Task: estimate the transition-state theory on HSE06-D3(BJ)//r2SCAN+rVV10 result for the reaction [C5H9O2]* + Hf(NMe2)4 → NMe2* + [C5H9O2]Hf(NMe2)3* (Hf(NMe2)4 = tetrakis(dimethylamido)hafnium) at a full inhibitor layer of pivalic acid (bound by tBuCOOH + OH* → C5H9O2* + H2O; 3.3 per nm²), less one molecule per cell, on amorphous HfO2 with 6.7 OH per nm² (1.19 nm² cell, gas at 10 Pa) (remark: not checked against measurements; from a constrained structure, not a true saddle; one patch of a glass that a learned potential made; with estimated vibrations).
Answer: log10(k/s⁻¹) from the adsorbed state at 250 °C -1.1

Task: estimate the HSE06+rVV10 on r2SCAN+rVV10 geometries result for 1T-PtSe2 monolayer, free-standing, with one top-side Se point vacancy and one Na atom (remark: the same calculation in r2SCAN+rVV10 missed its lab check).
Answer: E_bind at the most favourable binding site, free-atom reference, positive when bound 2.59 eV, ETS − E_free atom for penetration through the sheet 0.23 eV, relative energy of the deepest site (zero: adatom on pristine sheet) -0.98 eV and transition-state energy for passing through the sheet, relative to an adatom on the pristine sheet 1.84 eV